formula; space group; system; method; remark; result
SnCuO2; P4mm; -; DFT (LDA); -; "DOS within ~0.2 eV of E_F 0.417 states/eV per atom; average v_F 3.390 10⁵ m/s"
FePtB; Ima2; -; DFT-PBEsol; -; "DOS within ~0.2 eV of E_F 0.737 states/eV per atom; spin polarization around the Fermi energy -46.41 %; largest on-site spin moment 2.227 Bohr magnetons"
GaAlNSb; P3m1; -; PW91; -; DOS within ~0.2 eV of E_F 0.337 states/eV per atom
NiPdGe2; Pmn21; -3% biaxial strain in the (001) plane; DFT-PBEsol; -; "DOS within ~0.2 eV of E_F 0.334 states/eV per atom; strain energy 18.72 meV atom⁻¹; average in-plane stress (σ_xx + σ_yy)/2 (tensile > 0) -6.797 GPa"
Sb3AlAs4; Pmm2; -; DFT-r2SCAN; -; DOS within ~0.2 eV of E_F 0.155 states/eV per atom
hafnium(III) nitride; P63/mmc; -1% biaxial strain in the (0001) plane; DFT-PBEsol; -; DOS within ~0.2 eV of E_F 0.269 states/eV per atom
TaTi2VSi4; Pmm2; -; DFT-PBEsol; doubtful: the k-mesh, or the interpolation on it, may be too coarse; DOS within ~0.2 eV of E_F 0.584 states/eV per atom
ordered Hf0.5Zr0.5Al3; I4mm; -; DFT-PBEsol; -; DOS within ~0.2 eV of E_F 0.282 states/eV per atom